Hf2TiN3 (Immm) | GGA-PBEsol | electronic density of states near the Fermi level (within about 0.2 eV) 0.368 states/eV per atom